First-principles data

Pa2BaSe5 (I4/mcm, tetragonal); r²SCAN+rVV10; site moments (Pa): 0.84 μB
Pt4Nb9Ge (I4/mcm, tetragonal); r2SCAN meta-GGA; width of hyperbolic range: 0.00 eV; mean interband ε2 from 800 to 2500 nm: 65
Zn3Y2 (Fdd2, orthorhombic); r2SCAN meta-GGA; electrons per atom (filled shells, Y 4d): 2.5; band centre from the Fermi level (filled shells, Y 4d): -1.52 eV; electrons per atom (filled shells, Zn 3d): 9.9; band centre from the Fermi level (filled shells, Zn 3d): -7.20 eV
RuV3Hf2 (R-3m, rhombohedral); r2SCAN meta-GGA (remark: metallic, and in good metals electrons carry most of the heat); bulk over shear modulus: 3.12; longitudinal sound speed: 5.03 km/s; transverse sound speed: 2.39 km/s; mean sound speed: 2.68 km/s; Debye temperature: 317 K; minimum lattice thermal conductivity: 0.86 W/(m K)
MgNiIrSn (F-43m); r2SCAN meta-GGA; absorption of a small sphere in water (400 to 700 nm): 19 μm²/μm³; absorption of a small sphere in water (700 to 1350 nm): 8.6 μm²/μm³
AlGa3Pd4Sr2 (P-4m2, tetragonal); r2SCAN meta-GGA; electrons per atom (filled shells, Al 3p): 2.1; band centre from the Fermi level (filled shells, Al 3p): -2.82 eV
C6H4BrNO2Pb (C2/c, monoclinic); r²SCAN+rVV10; elastic constant (C11): 22.7 GPa; elastic constant (C12): 11.7 GPa; elastic constant (C13): 11.7 GPa; elastic constant (C22): 37.5 GPa; elastic constant (C23): 11.3 GPa; elastic constant (C33): 19.1 GPa
Rh2Ni (Immm, orthorhombic); r2SCAN meta-GGA; plasma frequency: 5.55 eV; rms Fermi velocity: 3.29 ×10⁵ m/s; resistivity times mean free path: 6.15 ×10⁻¹⁶ Ω m²; lowest plasma frequency: 4.69 eV; highest plasma frequency: 6.68 eV; resistivity times mean free path along best axis: 4.47 ×10⁻¹⁶ Ω m²
AlSbO3 (P212121); r²SCAN+rVV10; field gradient Vzz (Al): -1.85 ×10²¹ V/m²; field gradient's asymmetry (Al): 0.18; quadrupole coupling size (Al): 6.56 MHz; highest NQR line (Al): 1.96 MHz; field gradient Vzz (Sb): -43.4 ×10²¹ V/m²; field gradient's asymmetry (Sb): 0.56
VSbO2Br (P21/m, monoclinic); HSE06 hybrid DFT; computed band gap: 2.99 eV
Ce4ThN5H4 (I-4); r2SCAN meta-GGA; net magnetic moment: 0.07 μB per atom
Au2RuLa8C (P-1, triclinic); r2SCAN meta-GGA; nearest neighbours (La–C): 2.63 Å; nearest neighbours (La–Ru): 2.76 Å; nearest neighbours (La–Au): 3.15 Å